At the r2SCAN on an unrelaxed geometry taken from a crystal level, gaseous Mn2(C8H19N2)2(NEt2)2 (C8H19N2 has SMILES CC[N-]C(C)(C)CN(C)C) (from the crystal with space group P-1, 2 formula units per primitive cell) (remark: the crystal's bond lengths may be wrong, to judge by measurements) shows an energy of the S = 5 state relative to the broken-symmetry S = 0 state of 25.0 kJ/mol, an energy of the broken-symmetry S = 1 state relative to the broken-symmetry S = 0 state of 144.0 kJ/mol, an energy of the S = 4 state relative to the broken-symmetry S = 0 state of 161 kJ/mol, an energy of the broken-symmetry S = 2 state relative to the broken-symmetry S = 0 state of 197.0 kJ/mol, an energy of the S = 3 state relative to the broken-symmetry S = 0 state of 215 kJ/mol and an energy of the S = 0 state relative to the broken-symmetry S = 0 state of 566 kJ/mol.